Calculated properties

DD-RSH-CAM run on orthorhombic MgZnO2 (#26), Mg-site Ru, alloy with an ordered atomic arrangement finished: shortest Ru–O separation, defect charge +3 = 1.76 Å, distance of the Ru atom from the lattice site, charge +3 = 0.33 Å, shortest Ru–O separation, defect charge +2 = 1.84 Å, distance of the Ru atom from the lattice site, charge +2 = 0.23 Å, shortest Ru–O separation, defect charge +1 = 2.04 Å, distance of the Ru atom from the lattice site, charge +1 = 0.01 Å
r²SCAN run on cubic dysprosium oxide (Dy2O3) (#206), Ru in an interstitial position finished: shortest Ru–O separation, defect charge +5 = 1.98 Å, shortest Ru–O separation, defect charge +4 = 1.98 Å, shortest Ru–O separation, defect charge +3 = 2.11 Å, shortest Ru–O separation, defect charge +2 = 2.17 Å, shortest Ru–O separation, defect charge +1 = 2.20 Å, shortest Ru–O separation, defect charge 0 = 2.39 Å